HfFeSn (100) [F$\bar{4}$3m] / r²SCAN / workfunction 3.52 eV
Hf12N13 [P-1], (-131) surface / r²SCAN / workfunction 2.10 eV
Zn3In3As4Te2 [P-4m2], (001) surface / r2SCAN+rVV10 / workfunction 5.78 eV
Y2GeSi [P21/m], (111) surface / r²SCAN / workfunction 3.65 eV
Ti$_5$N$_2$ (510) [C2/c] / r²SCAN / workfunction 4.12 eV
Ba$_3$Sr$_4$Ge$_{13}$ (001) [P2$_1$/m] / GGA-PBEsol / workfunction 1.71 eV
MgWRuOs [F-43m], (210) surface / r²SCAN / workfunction 4.20 eV
RePt$_4$ (121) [I4/m] / r²SCAN / workfunction 5.52 eV
Ti2RuAg2 [I4/mmm], (001) surface / r²SCAN / workfunction 3.97 eV
Mn$_2$FeN$_3$ (001) [I4/mmm] / r²SCAN / workfunction 4.19 eV
Ti2C [R-3m], (10-17) surface / r²SCAN / workfunction 3.60 eV
Ir$_2$FeGa (331) [Fm$\bar{3}$m] / r²SCAN / workfunction 4.83 eV
ZrPt (001) [P4/nmm] / r²SCAN / workfunction 3.56 eV
Mn$_2$Co$_2$Ni$_2$SnGe (0001) [R$\bar{3}$m] / r²SCAN / workfunction 4.68 eV
ScC [Pnma], (111) surface / r²SCAN / workfunction 2.99 eV
TlCo$_3$O$_6$ (001) [Cmcm], non-spin-polarized / r²SCAN / workfunction 5.01 eV